Calculated properties

With transition-state theory on rev-vdW-DF2//r2SCAN+rVV10, we obtain for the reaction aniline → C6H6N* + H* (by C-H scission) on Ru(10$\bar{1}$0) (clean surface) (A = 0.92 nm², P = 10 Pa) (remark: this method missed its lab check on sticking probabilities; assumes that the H is carried off; its electronic state is in doubt; r2SCAN+rVV10's magnetism here may be an artefact) a log10(r$_{net}$ / s⁻¹) per site at 150 °C, competing reactions neglected of 4.4, a log10(r$_{net}$ / s⁻¹) per site at 250 °C, competing reactions neglected of 4.4, a log10(r$_{net}$ / s⁻¹) per site at 350 °C, competing reactions neglected of 4.3 and a log10(r$_{net}$ / s⁻¹) per site at 450 °C, competing reactions neglected of 4.3.

With r2SCAN, we obtain for a Zn atom (neighbours O at 1.93, 2.02, 2.03 and 2.32 Å; H at 1.82 Å; nearest metal Ga at 2.96 Å; 1.82 Å from the defect) at an O vacancy holding one H (charge 0; as H on metal; the missing O was bonded to 1 In, 1 Ga and 1 Zn; nearest metals Zn at 1.8 Å, Ga at 1.8 Å, In at 2.5 Å, Ga at 3.1 Å and Zn at 3.2 Å) in amorphous 1:3:2 indium-gallium-zinc oxide (remark: not checked against measurements; a learned potential made the glass; the isotropic part lacks core polarization; this form is never the stable one in HSE06) an a$_{iso}$(⁶⁷Zn) of 29.8 MHz, a smallest-magnitude principal value of the ⁶⁷Zn hyperfine tensor of 27.4 MHz, a ⁶⁷Zn HFC tensor principal value of intermediate magnitude of 28.3 MHz and a ⁶⁷Zn hyperfine tensor eigenvalue of greatest magnitude of 33.7 MHz.

With r2SCAN+rVV10, we obtain for tetragonal (P42/nmc) HfO$_{2}$ co-doped with Al on 6.25% and Sc on 6.25% of the cation sites, with compensating vacancies on 3.12% of the O sites (zero pressure, one Hf$_{28}$Al$_{2}$Sc$_{2}$O$_{62}$ SQS) (remark: not checked against measurements; the tetragonal cell is distorted, and is tetragonal only on average) a Hill average of the bulk modulus, K$_{H}$ of 190 GPa and a Hill shear modulus, G$_{H}$ of 78 GPa.

Calculations on C2H6 adsorbed on Si-terminated NiSi2(111) with optB88-vdW//rev-vdW-DF2 (remark: the same calculation in rev-vdW-DF2 missed its lab check on binding energies) yield a ΔG of adsorption at 200 °C and a pressure of 10 Pa, harmonic adsorbate model of 0.69 eV, a ΔG of adsorption at 300 °C and a pressure of 10 Pa, harmonic adsorbate model of 0.87 eV and a ΔG of adsorption at 400 °C and a pressure of 10 Pa, harmonic adsorbate model of 1.05 eV.

Calculations on a Ga atom (bonded to 4 O; 3.13 Å from the defect) at interstitial H (charge -1; as H on metal; nearest metals Zn at 1.7 Å, Zn at 1.9 Å, In at 2.2 Å, Ga at 2.7 Å and Ga at 3.1 Å) in a-InGaZnO$_{4}$ (cooling rate 3 K/ps) with HSE06 on r2SCAN geometries (remark: such values missed their lab check; a learned potential made the glass; usually not the lowest form at this charge; includes a lasting rearrangement of the glass) yield a C_Q(⁷¹Ga) of 14.8 MHz.

Calculations on the gas-phase ion-pair formation e⁻ + GaMe(OH)2 → GaMe(OH)⁺ + OH⁻ + e⁻ with r2SCAN-D4//ωB97X-D3(BJ) (remark: not checked against measurements) yield a thermochemical reaction threshold ΔE(0 K) of 9.53 eV.

Calculations on a near-interface C dangling bond with three Si back-bonds at SiO$_{2}$ on both polar faces of 4H-SiC, in model 3 (0.8 Å into the 4H-SiC from interface 2, the C face, (000-1), of 4H-SiC against SiO2, total charge 0, reaction: C• + H2 → C-H + H) with RPBE (remark: one path at one site in one model; the same calculation in HSE06 missed its lab check) yield a forward energy barrier of 0.03 eV, a back-reaction barrier, E$_{b}$,rev of 0.06 eV and a reaction energy (negative = exothermic) of -0.03 eV.

Calculations on an isolated neutral I–W atom pair (for the lowest state found, signed by the polarity of the tungsten end) with scalar-relativistic r2SCAN yield a dipole moment at a separation of 0.9 Å of -3.98 D, a dipole moment at a separation of 1 Å of -3.12 D, a dipole moment at a separation of 1.1 Å of -2.15 D, a dipole moment at a separation of 1.2 Å of -1.55 D, a dipole moment at a separation of 1.3 Å of -1.67 D and a dipole moment at a separation of 1.4 Å of -0.36 D.